With PBEsol + Kubo-Greenwood, we obtain for randomly distributed substitutional Sb on Si sites in titanium disilicide [Fddd] (concentration 18% on the silicon sublattice, 11.9 per 100 sites overall, frozen ions, orientationally averaged) (remark: the extrapolation to zero broadening is over 20% unsure) a residual resistivity ρ<sub>0</sub> of 17.6 μΩ·cm and a residual resistivity per unit defect concentration of 1.5 μΩ cm per % of sites.

With DFT-HSE06, we obtain for the point defect Rh<sub>Pb</sub> in PZT 50/50 [R3m] (3a site, CN = 9 (O), d<sub>avg</sub> = 2.77 Å) a shortest Rh–O bond length, q = +1 of 1.90 Å, a displacement of Rh from the lattice site in charge state +1 of 0.86 Å, a shortest Rh–O bond length, q = 0 of 2.05 Å, a displacement of Rh from the lattice site in charge state 0 of 1.69 Å, a shortest Rh–O bond length, q = -1 of 2.07 Å and a displacement of Rh from the lattice site in charge state -1 of 1.56 Å.

With HSE06 on r2SCAN geometries, we obtain for a Ga atom (bonded to 4 O at 1.80 to 1.88 Å) in amorphous In-Ga-Zn oxide (In:Ga:Zn = 4:1:1) (defect-free, quenched sample 5) (remark: such values missed their lab check; a learned potential made the glass) a ⁷¹Ga QCC (C_Q) of -18.7 MHz.

With DD-r2SCAN, we obtain for the point defect H<sub>i</sub> in rock-salt magnesium oxide (total magnetic moment 0 μB for q = +1 and 1 μB for q = 0) (remark: one charge is never the lowest (negative U)) a generalized coordinate change ΔQ, charge states +1/0 of 2.28 amu^½ Å and a largest single-atom relaxation between charge states +1 and 0 of 0.88 Å.

Calculations on the Si<sub>Ga</sub>-O<sub>i</sub> associate in monoclinic gallium oxide (charge -1, at a 4-fold site of Ga, C1 symmetry, local vibrational mode: the highest of 3) with DFT-r2SCAN (remark: its lab check passed, but had no case like this; the structure may be metastable in r2SCAN) yield a harmonic frequency ω of 936 1/cm, a harmonic LVM frequency ω with ³⁰Si instead of ²⁸Si as the defect Si atom of 934 1/cm, a harmonic vibrational frequency with ¹⁸O substituted for ¹⁶O at the defect O atom of 924 1/cm and a harmonic vibrational frequency with ¹⁸O substituted for ¹⁶O at an O site 1.71 Å from the defect Si atom of 911 1/cm.

With r2SCAN+rVV10, we obtain for Zn_3/4H-SiC(0001) with each topmost Si atom capped by one H (most stable 3D or vertical isomer) (remark: the heaped form may be barely stable, or a saddle) a r<sub>min</sub>(Zn-Zn) within the cluster of 2.70 Å, a shortest distance to a surface H atom of 2.97 Å, a net atomic charge summed over the cluster, Bader method of 0.04 e, a net Hirshfeld spin moment of the cluster of 0.0 μB and an adhesion energy relative to the free cluster frozen in its supported geometry (positive = bound) of 0.22 eV.

Calculations on the recoil ejection of HfF from the surface of a-HfO<sub>2</sub>, initially bare, after adding HF at 0.8 nm⁻² (recoil group: whole HfF, direction: outward normal, Hf-O bonds to surface: 5, depth of group's Hf below highest atom: 2.00 Å, cell: 1.19 nm², temperature: 0 K) with r2SCAN+rVV10 on r2SCAN geometries (remark: not checked against measurements; a learned potential made the glass) yield a frozen-fragment dissociation energy for loss of neutral HfF of 19.62 eV.

With DFT-r2SCAN, we obtain for an O atom (neighbours Ga at 1.88 Å (which has 4 O), In at 2.05 Å (5 O), In at 2.36 Å (7 O), In at 2.44 Å (6 O); 2.31 Å from the defect) at an O vacancy (charge +2; the missing O was bonded to 3 In and 1 Ga; nearest metals In at 2.4 Å, In at 2.4 Å, In at 2.5 Å, Ga at 2.6 Å and Ga at 2.6 Å) in amorphous phase of In-Ga-Zn-O with 2:3:1 cation stoichiometry (remark: such values missed their lab check; a learned potential made the glass; includes a lasting rearrangement of the glass) a ¹⁷O quadrupolar coupling constant C_Q of -2.31 MHz and a quadrupole asymmetry parameter η of 0.86.

With DFT-PBEsol, we obtain for the band of the Mo-O stretch of O bonded to Mo and Si (mixed with the Si-O stretch of O bonded to Mo and Si; bend of OH bonded to Si; one mode per cell) at the reacting site after the step O-H* + MoCl5 → O-MoCl4* + HCl on α-cristobalite SiO2(101) with 4.9 single silanols per nm² (1.6 nm² cell) (remark: the product may have lower forms) a ⟨d⟩ of the stretching bonds of 1.792 Å.

Calculations on the oxo-transfer reaction RhH(PF<sub>3</sub>)<sub>3</sub> + N<sub>2</sub>O → RhH(O)(PF<sub>3</sub>)<sub>3</sub> + N<sub>2</sub> in the gas phase with PW6B95-D3(BJ)//ωB97X-D3(BJ) (remark: the same calculation in ωB97M-V missed its lab check on activation energies; a far lower saddle may exist) yield an enthalpy of the transition state at 298 K relative to the separated reactants for step 1 of 2 on the triplet pathway of 201.4 kJ mol⁻¹.

With HSE06 on r2SCAN geometries, we obtain for the recoil ejection of SiCl from the surface of (2×1)-reconstructed Si(100) surface with each dimer bearing one H and one OH, the latter always on the same side of the row, and then 0.8 × 10¹⁴ cm⁻² of Cl put in place of OH (SiCl group with 3 Si–Si bonds to the solid and its Si at 2.10 Å below the outermost atom, launched as a whole along the outward normal, 1.18 nm² surface cell, T = 0 K) (remark: the same calculation in r2SCAN missed its lab check on differences between elements' cohesive energies) a frozen-fragment dissociation energy for loss of neutral SiCl of 6.45 eV.

Calculations on the product complex of the vapor-phase ligand redistribution WBr₅ + Al(CH₃)₂Cl → WBr₄Cl + Al(CH₃)₂Br (calculated as a doublet) with PW6B95-D3(BJ)//ωB97X-D3(BJ) (remark: not checked against measurements; strong spin-orbit coupling is left out) yield a 298 K enthalpy referenced to the isolated reactants of -101.0 kJ mol⁻¹.